Computed values

NiMnP (P-62m), +3% biaxial strain in the (0001) plane by RPBE => total magnetic moment per atom 0.7 μ_B/atom
Ti2S2SeTe (P3m1) by PBE+D3(BJ) => density of electronic states g(E) within roughly 0.4 eV on either side of the Fermi level 0.622 states/eV per atom
ScAlO3 (scandium aluminate) (C2/m) by DFT-HSE06 => computed bandgap energy 6.2 eV
GeBiSb3S7 (P3m1) by PBE0@PBE => computed bandgap energy 1.4 eV
HfZrTiO6 (P3m1) by DFT-PBE => me* 2.02 m_e
FeReAs (P-62m), at 5 GPa by DFT-PBEsol => total magnetic moment per atom 0.1 μ_B/atom
Ba2LaSbO6 (R-3) by DFT (LDA) => computed lowest direct bandgap 4.244 eV
ZnCdTe2 (P3m1), +1.6% uniaxial strain along [1-100] by DFT-PBEsol => me* 0.07 m_e
Nb3VN4 (R-3m), at 10 GPa by DFT-PBE => density of electronic states g(E) within roughly 0.2 eV on either side of the Fermi level 0.560 states/eV per atom
Y4Te2Se (R-3m) by DFT-PBEsol => ρ 5.892 g/cm³, average nearest-neighbour interatomic distance 2.960 angstrom, unit-cell parameter a 4.024 angstrom, unit-cell edge length c 41.59 angstrom, Y-site bond distance averaged over the first neighbor shell 2.981 angstrom
Ge2Sb2Te5 (GST) (Cm), -1% biaxial strain in the (001) plane by DFT-PBEsol => E_strained − E_unstrained 2.045 meV per atom, average of the two in-plane principal stresses (tension taken as positive) -1.090 GPa
LiNbO3 (Pm-3m) by DFT-PBEsol => computed bandgap energy 1.7 eV; vs measured: LiNbO3 (R3c): band gap 4.0 eV (approximate)
Ga8Te3Se3S2 (Pm), +2.25% shear strain between [100] and [010] by HSE06@PBE => computed lowest direct bandgap 1.134 eV
V2MnCrO8 (C2/m), +0.5% biaxial strain in the (001) plane by DFT-PBE => total magnetic moment per atom 0.6 μ_B/atom
HfGeSi4N8 (Pm) by DFT-PBEsol => me* 0.56 m_e
MoWS3Se (P3m1), +3% biaxial strain in the (0001) plane, other dimensions held by GFN1-xTB (tight binding) => E_strained − E_unstrained 19.56 meV per atom, average of the two in-plane principal stresses (tension taken as positive) 5.574 GPa
Pt2Pd (P-3m1), on the lattice of PdNi2 by DFT-PBEsol => average nearest-neighbour interatomic distance 2.526 angstrom, mean distance between the platinum site and the 12 closest atoms 2.574 angstrom
TlGaTe2 (thallium gallium telluride) (I4/mcm), on the lattice of TlInTe2 by DFT-PBEsol (remark: doubtful: the gap is so narrow that the bands may be crossed or inverted) => computed lowest direct bandgap 0.515 eV
PbGe3Te4 (Cm) by PET-OMat-S (machine-learned potential) => ΔEf -0.2 eV atom⁻¹
Cd2Zn2SeTe3 (R3m), -2.4% biaxial strain in the (0001) plane by Stillinger-Weber (force field) => E_strained − E_unstrained 9.684 meV per atom, average of the two in-plane principal stresses (tension taken as positive) -2.193 GPa
CoRu (R-3m) by vdW-DF (remark: not the ground state) => density of electronic states g(E) within roughly 0.2 eV on either side of the Fermi level 1.379 states/eV per atom, Fermi velocity averaged over the Fermi surface 4.136 10⁵ m/s, spin polarization near EF -5.96 %, largest local spin magnetic moment μ_spin 0.874 μ_B
Ga6AsN5 (P31m), -0.8% biaxial strain in the (0001) plane by HSE06@PBE => computed bandgap energy 1.8 eV
Fe2BiSbO6 (Cm), -2% biaxial strain in the (100) plane by SevenNet-0 (machine-learned potential) => E_strained − E_unstrained 4.320 meV per atom, average of the two in-plane principal stresses (tension taken as positive) -2.524 GPa
Ca2BiTaO6 (P21/c) by DFT (LDA) (remark: doubtful: it includes the strain energy of another functional's geometry) => ΔEf -2.8 eV atom⁻¹